Computed values

bare TiN(100), reaction [C5H7O2]* + Mo(NtBu)2(NMe2)2 → NMe2* + [C5H7O2]Mo(NtBu)2(NMe2)* (Mo(NtBu)2(NMe2)2 = bis(tert-butylimido)bis(dimethylamido)molybdenum) at a full inhibitor layer of acetylacetone (enol) (bound by Hacac → C5H7O2* + ½ H2; 3.4 per nm²), 1.78 nm² cell
functional: rev-vdW-DF2//r2SCAN+rVV10
remark: not checked against measurements; from a constrained structure, not a true saddle; its electronic state is in doubt
activation barrier (from the adsorbed state): 5.46 eV

Au(111) with 0.9 F per nm² on its terrace, etch step *Au + *F → AuF(g) (the Au is an adatom, and takes F from the terrace), 1.16 nm² cell
functional: r2SCAN+rVV10
remark: not checked against measurements; a higher saddle may lie on the way
activation barrier: 0.06 eV
reverse barrier (from the adsorbed products): 0.15 eV
overall barrier (largest rise from any state to a later one, desorption included): 2.82 eV

a-Si3N4 with 4.3 NH2/nm² and 4.3 NH/nm², reaction N-H* + SiMe2(nBu)(NMe2) → N-SiMe2(nBu)* + HNMe2 (SiMe2(nBu)(NMe2) = butyl(dimethylamino)dimethylsilane), surface cell area 2.33 nm²
functional: optB88-vdW//r2SCAN+rVV10
remark: r2SCAN+rVV10 missed its lab check on barriers; its edge-sharing tetrahedra may be unusually reactive; one patch of a glass that a learned potential made; the slab has a lower form
activation barrier (from the adsorbed state): 1.33 eV
transition-state energy (relative to the separated reactants): 0.29 eV

2×1-reconstructed Ge(001), otherwise Cl-terminated, reaction Si3H8(g) → Si2H5* + SiH3* (dissociative adsorption) at the two atoms of one dimer (bare Ge and bare Ge), 2.56 nm² supercell
functional: HSE06-D3(BJ)//r2SCAN+rVV10
remark: r2SCAN+rVV10 missed its lab check on barriers; one fragment hasn't reached its own site
activation barrier (from the adsorbed state): 0.25 eV
transition-state energy (relative to the separated reactants): -0.83 eV
overall barrier (largest rise from any state to a later one): 0.25 eV

Si0.75Ge0.25(001)-2×1 with H surface coverage, in-plane lattice constant fixed to that of Si (ε = −1.0%), reaction SiH4(g) + H* → SiH3* + H2(g) (exchange with a surface group; the molecule's Si atom gives one of its own H atoms to the leaving group, and takes the surface's) at a surface Si atom, 2.36 nm² supercell
functional: HSE06-D3(BJ)//r2SCAN+rVV10
remark: not checked against measurements; one random arrangement of the alloy
activation barrier (from the adsorbed state): 2.37 eV
transition-state energy (relative to the separated reactants): 2.07 eV
reverse barrier (from the adsorbed products): 2.40 eV
overall barrier (largest rise from any state to a later one, desorption included): 2.37 eV

4H-SiC(11-20) with H on all other sites, reaction H(g) + NH2* → NH* + H2(g) (abstraction by a radical) at a surface Si atom, adjacent C-H group, surface supercell of 1.07 nm²
functional: RPBE//r2SCAN+rVV10
remark: r2SCAN+rVV10 missed its lab check on barriers
activation barrier (from the adsorbed state): 0.34 eV
transition-state energy (relative to the separated reactants): 0.44 eV
reverse barrier (from the adsorbed products): 0.40 eV
overall barrier (largest rise from any state to a later one, desorption included): 0.44 eV

clean monoclinic ZrO2(-111) surface, etch step *Zr + *OH + HCl(g) → *Zr-Cl + H2O(g) (HCl turning OH into H2O; once the site has reacted with 1 HCl), 1.33 nm² supercell
functional: r2SCAN+rVV10
remark: not checked against measurements
activation barrier (from the adsorbed state): 0.05 eV
transition-state energy (relative to the separated reactants): -0.44 eV
reverse barrier (from the adsorbed products): 0.52 eV

hydroxylated α-cristobalite SiO2(101) (4.9 OH/nm², single silanols), etch step (*O)3Si(NH2) + HF(g) → (*O)3SiF + NH3(g) (HF replacing NH2), cell area 1.63 nm²
functional: RPBE//r2SCAN+rVV10
remark: r2SCAN+rVV10 missed its lab check on barriers
activation barrier (from the adsorbed state): 1.02 eV
transition-state energy (relative to the separated reactants): 0.44 eV
reverse barrier (from the adsorbed products): 1.13 eV

Cu2O(100) with 5.6 bridging OH per nm² (a model of copper's native oxide), reaction O-H* + HfI4 → O-HfI3* + HI, 1.43 nm² cell
functional: rev-vdW-DF2//r2SCAN+rVV10
remark: r2SCAN+rVV10 missed its lab check on barriers; includes a rearrangement of the surface
activation barrier (from the adsorbed state): 1.06 eV

Si(110) slab with the remaining surface sites capped by H atoms, reaction Si3H8(g) → Si3H7* + H* (dissociative adsorption) at two bonded surface atoms (bare Si and bare Si), cell area 1.25 nm²
functional: HSE06-D3(BJ)//r2SCAN+rVV10 with a ωB97M-V cluster correction
remark: r2SCAN+rVV10 missed its lab check on barriers
activation barrier (from the adsorbed state): 0.54 eV
transition-state energy (relative to the separated reactants): -0.18 eV
reverse barrier: 2.38 eV
overall barrier (largest rise from any state to a later one): 0.54 eV

pristine Ir(111), reaction aniline → C6H6N* + H* (by C-H scission), surface cell area 1.02 nm²
functional: RPBE//r2SCAN+rVV10
remark: r2SCAN+rVV10 missed its lab check on barriers
activation barrier (from the adsorbed state): 1.20 eV
transition-state energy (relative to the separated reactants): 0.93 eV

amorphous Si2N2O slab bearing NH2 (1.7 nm⁻²), OH (3.4 nm⁻²) and NH (3.4 nm⁻²), reaction N-H* + SiH3Me → N-SiH2Me* + H2 (SiH3Me = methylsilane), surface cell area 1.18 nm²
functional: HSE06-D3(BJ)//r2SCAN+rVV10
remark: r2SCAN+rVV10 missed its lab check on barriers; its edge-sharing tetrahedra may be unusually reactive; one patch of a glass that a learned potential made; the slab has a lower form
activation barrier (from the adsorbed state): 1.55 eV
transition-state energy (relative to the separated reactants): 1.07 eV

Si(110) slab with the remaining surface sites capped by H atoms, reaction SiH2CH3* + H* → SiH2* + CH4(g) (elimination from an adsorbed fragment; the group's CH3 leaves with the other site's H) at two bonded surface atoms (Ge-SiH2CH3 and Ge-H), cell area 1.25 nm²
functional: RPBE//r2SCAN+rVV10
remark: not checked against measurements
activation barrier (from the start of the path): 2.44 eV

clean Si(001)-2×1 with a single P atom immediately beneath the site, reaction Si2H6(g) → Si2H5* + H* (dissociative adsorption) at the two atoms of one dimer (bare Si and bare Si), 2.36 nm² supercell
functional: RPBE//r2SCAN+rVV10
remark: r2SCAN+rVV10 missed its lab check on barriers
activation barrier (from the adsorbed state): 0.32 eV
transition-state energy (relative to the separated reactants): 0.44 eV
reverse barrier: 2.15 eV
overall barrier (largest rise from any state to a later one): 0.44 eV

pristine Mo(110), reaction MoCl5 → MoCl4* + Cl* at a full inhibitor layer of methanethiol (bound by MeSH → CH3S* + ½ H2; 7.8 per nm²), surface cell area 1.54 nm²
functional: optB88-vdW//r2SCAN+rVV10
remark: not checked against measurements; an unconfirmed saddle; the adsorbed precursor is ionized, so this holds only at about one per cell
activation barrier (from the adsorbed state): 1.46 eV

pristine anatase TiO2(101), etch step *TiF2 + HF(g) → *TiF2-F + H (on 1 O) (HF splitting its H-F bond; once the site has reacted with 2 HF), 1.16 nm² supercell
functional: rev-vdW-DF2//r2SCAN+rVV10
remark: not checked against measurements; a lower path may exist
activation barrier (from the adsorbed state): 0.52 eV
transition-state energy (relative to the separated reactants): -0.09 eV
reverse barrier: 0.24 eV

amorphous-state HfF4, ligand transfer F* + Si(CH3)4 → CH3* + SiF(CH3)3, which hands CH3 to a top Hf atom (originally bonded to 6 F), 1.39 nm² supercell
functional: r2SCAN+rVV10
remark: this method missed its lab check on barriers; one site of one small amorphous model; the barrier may be largely the molecule's release from another site
activation barrier (from the adsorbed state): 1.32 eV
transition-state energy (relative to the separated reactants): 0.79 eV
reverse barrier (from the adsorbed products): 1.15 eV
overall barrier (largest rise from any state to a later one, desorption included): 1.32 eV

2×1-reconstructed clean Ge(001), reaction Sb (adatom) + Ge (top layer) → Sb (top layer) + Ge (adatom) (an adatom's exchange into the top layer), 2.56 nm² supercell
functional: rev-vdW-DF2//r2SCAN+rVV10
remark: not checked against measurements
activation barrier: 0.62 eV
reverse barrier: 0.93 eV

GeS2 with an amorphous structure, reaction Ge-S + H2O → Ge-OH + H-S of one molecule with one Ge-S bond, 3-bond average, typical sites
functional: r2SCAN on r2SCAN+rVV10 geometries
remark: barely checked against measurements; a learned potential made the glass; probably about 0.2 eV too low, to judge by coupled cluster on molecules; a higher saddle may lie on the way; at some sites a higher saddle may lie on the way; at some sites it includes the molecule's move from another atom, where it may react more easily
activation barrier (from the molecule's lowest state beside the bond): 0.96 eV

hydroxylated monoclinic HfO2(-111), with 2.3 terminal OH, 2.3 bridging OH and 2.3 H2O per nm², reaction O-H* + SiMe3(NMe2) → O-SiMe3* + HNMe2 (first ligand exchange), cell area 1.31 nm²
functional: RPBE//r2SCAN+rVV10
remark: r2SCAN+rVV10 missed its lab check on barriers; a higher saddle may lie on the way; a lower path may exist
activation barrier (from the adsorbed state): 0.61 eV
transition-state energy (relative to the separated reactants): 1.10 eV

H-covered, 2×2-reconstructed InP(001) surface, reaction Mg(C5H5)2(g) + H* → MgC5H5* + C5H6(g) (exchange with a surface group; the molecule's C atom bonds to the surface group's H atom, and the rest of the molecule stays on the surface) at a surface P atom, one H adsorbed on each dimer, 1.39 nm² slab cell
functional: RPBE//r2SCAN+rVV10
remark: not checked against measurements
activation barrier (from the adsorbed state): 0.62 eV
transition-state energy (relative to the separated reactants): 1.14 eV
reverse barrier (from the adsorbed products): 0.17 eV
overall barrier (largest rise from any state to a later one, desorption included): 1.14 eV

disordered RuO2 layer on Ru(0001), with 3.8 OH per nm² (a model of ruthenium's native oxide), reaction O-[C4H12NSi]* + MoCl5 → O-MoCl4* + [C4H12NSi]Cl at a full inhibitor layer of bis(dimethylamino)dimethylsilane (bound by SiMe2(NMe2)2 + H* → SiC4H12N* + C2H7N; 1.9 per nm²), 1.57 nm² cell
functional: r2SCAN+rVV10
remark: not checked against measurements; a structure isn't fully relaxed; from a constrained structure, not a true saddle; its electronic state is in doubt; one patch of a glass that a learned potential made; the adsorbed precursor is ionized, so this holds only at about one per cell; the true top may be higher
activation barrier (from the adsorbed state): 2.45 eV

bare AlN(10-10), etch step HF(g) → F (on 1 Al) + H (on 1 N) (HF splitting its H-F bond, starting over Al and N), 0.93 nm² cell
functional: r2SCAN+rVV10
remark: not checked against measurements; no saddle was found
activation barrier (from the start of the path): 0.00 eV

(10-14) MgCl2, ligand transfer Cl* + Sn(acac)2 → acac* + SnCl(acac), which hands acac to a top Mg atom (originally bonded to 5 Cl), 1.56 nm² supercell
functional: r2SCAN+rVV10
remark: this method missed its lab check on barriers; a lower path may exist
activation barrier (from the adsorbed state): 0.65 eV
transition-state energy (relative to the separated reactants): -1.04 eV
reverse barrier (from an intermediate): 0.38 eV
overall barrier (largest rise from any state to a later one, desorption included): 1.09 eV